First-principles data

When gaseous SiFClBrI⁻ (doublet, anion of: bromochlorofluoroiodosilane) is calculated with ωB97X-D3(BJ), the stockholder (Hirshfeld) charge on Si is 0.17 e, the stockholder (Hirshfeld) charge on F is -0.24 e, the stockholder (Hirshfeld) charge on Cl is -0.23 e, the stockholder (Hirshfeld) charge on Br is -0.33 e, the stockholder (Hirshfeld) charge on I is -0.38 e and the net Hirshfeld spin population at the Si site is 0.43.
When gaseous SiMe2F2 (name: difluorodimethylsilane) is calculated with ωB97X-D3(BJ), the stockholder (Hirshfeld) charge on Si is 0.51 e, the q_Hirshfeld per Me ligand is -0.06 e and the Hirshfeld net atomic charge on each fluorine is -0.20 e.
We ran ωB97X-D3(BJ) on gaseous SiH3Ph⁺ (doublet, cation of: phenylsilane) and found that its stockholder (Hirshfeld) charge on Si is 0.39 e, its Hirshfeld charge of each terminal hydrogen attached directly to the central silicon is -0.04 e, its Hirshfeld charge on the phenyl ligand is 0.72 e, its net Hirshfeld spin population at the Si site is 0.03, its Hirshfeld ρs per terminal H at the central Si is 0 and its Hirshfeld spin population on the phenyl ligand is 0.93.
When gaseous SiF2(OH)⁺ (singlet, cation of: difluoro(hydroxo)silicon) is calculated with ωB97X-D3(BJ), the stockholder (Hirshfeld) charge on Si is 1.06 e, the Hirshfeld net atomic charge on each fluorine is -0.07 e and the charge on the hydroxy group from Hirshfeld population analysis is 0.08 e.
When gaseous SiF3(OH) (name: trifluoro(hydroxy)silane) is calculated with ωB97X-D3(BJ), the stockholder (Hirshfeld) charge on Si is 0.65 e, the Hirshfeld net atomic charge on each fluorine is -0.19 e and the charge on the hydroxy group from Hirshfeld population analysis is -0.10 e.
We ran ωB97X-D3(BJ) on gaseous Si(CH2tBu)Cl3⁺ (doublet, cation of: trichloro(neopentyl)silane) and found that its stockholder (Hirshfeld) charge on Si is 0.41 e, its Hirshfeld charge on the neopentyl ligand is 0.56 e, its Hirshfeld net atomic charge on each chlorine is 0.01 e, its net Hirshfeld spin population at the Si site is 0.13, its Hirshfeld spin population on the neopentyl ligand is 0.71 and its Hirshfeld spin density on each chlorine atom is 0.06.
When gaseous SiMe (name: methylsilicon) is calculated with ωB97X-D3(BJ), the stockholder (Hirshfeld) charge on Si is 0.11 e, the q_Hirshfeld(CH₃) is -0.11 e, the net Hirshfeld spin population at the Si site is 0.90 and the Hirshfeld spin population on CH₃ is 0.10.
We ran ωB97X-D3(BJ) on gaseous Si(NCO)3 (name: tris(isocyanato)silicon) and found that its stockholder (Hirshfeld) charge on Si is 0.52 e, its Hirshfeld charge on each isocyanato ligand is -0.17 e, its net Hirshfeld spin population at the Si site is 0.68 and its Hirshfeld spin population on each isocyanato ligand is 0.11.
We ran ωB97X-D3(BJ) on gaseous SiF4(NMe3)⁻ (doublet, in loosely held pieces, anion of: tetrafluoro(trimethylamine)silicon) (remark: the ion is at best metastable) and found that its stockholder (Hirshfeld) charge on Si is 0.23 e, its lowest net atomic charge on F from Hirshfeld population analysis is -0.30 e, its most positive Hirshfeld charge on a single F atom is -0.27 e, its net Hirshfeld spin population at the Si site is 0.64, its lowest Hirshfeld spin population on a single F atom is 0.01 and its highest Hirshfeld-partitioned spin population at a single F center is 0.10.
We ran ωB97X-D3(BJ) on gaseous SiCl(OMe)2 (name: chlorodimethoxosilicon) and found that its stockholder (Hirshfeld) charge on Si is 0.40 e, its stockholder (Hirshfeld) charge on Cl is -0.14 e, its Hirshfeld charge on each methoxy ligand is -0.13 e, its net Hirshfeld spin population at the Si site is 0.68, its net Hirshfeld spin population at the Cl site is 0.12 and its Hirshfeld spin population on each methoxy ligand is 0.1.
When gaseous SiF2(NEtMe)⁺ (singlet, cation of: (ethylmethylamido)difluorosilicon) is calculated with ωB97X-D3(BJ), the stockholder (Hirshfeld) charge on Si is 0.88 e, the Hirshfeld net atomic charge on each fluorine is -0.10 e and the NMeEt ligand charge (Hirshfeld) is 0.31 e.
We ran ωB97X-D3(BJ) on gaseous SiF3(SH)⁻ (doublet, in loosely held pieces, anion of: trifluoro(sulfanyl)silane) and found that its stockholder (Hirshfeld) charge on Si is 0.36 e, its Hirshfeld net atomic charge on each fluorine is -0.24 e, its net Hirshfeld spin population at the Si site is 0.06 and its Hirshfeld spin density on each fluorine atom is 0.00.